DFT results

According to HSE06 hybrid DFT, lithium niobate-type magnesium titanate has a calculated lowest direct bandgap of 5.39 eV, a mass per unit volume of 3.94 g/cm^3 and an energy relative to competing phases of 24 meV/atom. As measured, MgTiO3 (R-3) has a band gap of 3.7 eV (298 K). As measured, MgTiO3 (hexagonal, R-3) has a density of 4 g/cm³ (approximate).
At the HSE06 hybrid DFT level, Cs3ErAs2 (No. 49) (remark: 4f levels left out) shows a calculated lowest direct bandgap of 1.17 eV and a calculated Eg (with SOC) of 1.16 eV.
According to HSE06 hybrid DFT, Cs2GeSe3 (C2/m) has a calculated lowest direct bandgap of 2.78 eV, a calculated Eg (with SOC) of 2.68 eV, a mass per unit volume of 4.00 g/cm^3 and an energy relative to competing phases of -30 meV/atom. When Cs2GeSe3 (monoclinic) is measured, the density is 4.232 g/cm³ (single crystal, calculated from X-ray cell).
According to HSE06 hybrid DFT, Tl2Ge5S6 (No. 4) has a calculated lowest direct bandgap of 0.63 eV.
At the HSE06 hybrid DFT level, SrGeTe2 (R-3m) shows a calculated lowest direct bandgap of 2.16 eV.
At the HSE06 hybrid DFT level, Ga3AsO6 (No. 160) shows a calculated lowest direct bandgap of 5.11 eV and a calculated Eg (with SOC) of 4.71 eV.
At the HSE06 hybrid DFT level, InGa6Se10 (No. 155) shows a calculated lowest direct bandgap of 2.39 eV and a calculated Eg (with SOC) of 2.34 eV.
At the HSE06 hybrid DFT level, yttrium disilicate (No. 11) shows a calculated lowest direct bandgap of 7.21 eV.
According to HSE06 hybrid DFT, Ag2MgCl4 (No. 227) has a calculated lowest direct bandgap of 3.93 eV.
At the HSE06 hybrid DFT level, LiSr4BiTe3 (No. 62) shows a calculated lowest direct bandgap of 1.85 eV and a calculated Eg (with SOC) of 1.38 eV.
According to HSE06 hybrid DFT, Sr2La2O5 (R-3m) has a calculated lowest direct bandgap of 5.03 eV.
According to HSE06 hybrid DFT, Hg3In2O6 (No. 193) has a calculated lowest direct bandgap of 2.65 eV.
At the HSE06 hybrid DFT level, barium aluminum tantalate (No. 225) shows a calculated lowest direct bandgap of 5.19 eV.
At the HSE06 hybrid DFT level, Ga2GeTe2 (No. 156) shows a calculated lowest direct bandgap of 0.96 eV and a calculated Eg (with SOC) of 0.86 eV.
According to HSE06 hybrid DFT, K2NaRuO5 (No. 144) has a calculated lowest direct bandgap of 1.90 eV.
At the HSE06 hybrid DFT level, Sr8Bi3SbTe2 (No. 5) shows a calculated lowest direct bandgap of 1.68 eV and a calculated Eg (with SOC) of 1.24 eV.
According to HSE06 hybrid DFT, Y3CuO6 (P-1) has a calculated lowest direct bandgap of 2.51 eV.
According to r2SCAN+U, Al3VO6 (No. 7) has a calculated lowest direct bandgap of 1.76 eV.
At the HSE06 hybrid DFT level, MoB6O12 (No. 148) shows a calculated lowest direct bandgap of 4.33 eV and a calculated Eg (with SOC) of 4.16 eV.
At the HSE06 hybrid DFT level, Ba3HfO5 (No. 152) shows a calculated lowest direct bandgap of 4.99 eV, a calculated Eg (with SOC) of 4.90 eV, a mass per unit volume of 6.62 g/cm^3 and an energy relative to competing phases of 82 meV/atom.
At the r2SCAN+D4 level, C32H34BO4N (No. 1) shows a calculated lowest direct bandgap of 2.59 eV.
At the HSE06 hybrid DFT level, Gd2Si2O7 (P21/c) shows a calculated lowest direct bandgap of 6.43 eV.
At the HSE06 hybrid DFT level, Ga5AlSb5As (No. 156) shows a calculated lowest direct bandgap of 0.54 eV and a calculated Eg (with SOC) of 0.29 eV.
At the HSE06 hybrid DFT level, Mg3Zn7F20 (P2/m) shows a calculated lowest direct bandgap of 6.41 eV.
According to HSE06 hybrid DFT, Cs2AgCl3 (Pnma) has a calculated lowest direct bandgap of 4.57 eV.
According to HSE06 hybrid DFT, Rb2AgVSe4 (No. 70) has a calculated lowest direct bandgap of 2.09 eV.
According to HSE06 hybrid DFT, LuBiO4 (No. 65) has a calculated lowest direct bandgap of 1.60 eV.
According to HSE06 hybrid DFT, Rb2LiSbCl6 (No. 225) has a calculated lowest direct bandgap of 4.19 eV and a calculated Eg (with SOC) of 3.51 eV.
According to HSE06 hybrid DFT, CaCdTe2 (No. 166) has a calculated lowest direct bandgap of 2.11 eV and a calculated Eg (with SOC) of 1.17 eV.
At the r2SCAN meta-GGA level, TaNb2O6 (No. 14) shows a calculated lowest direct bandgap of 0.25 eV.
At the HSE06 hybrid DFT level, Ga2Se5 (C2/m) shows a calculated lowest direct bandgap of 2.13 eV.
At the HSE06 hybrid DFT level, TlLa3O6 (No. 206) shows a calculated lowest direct bandgap of 2.50 eV and a calculated Eg (with SOC) of 2.32 eV.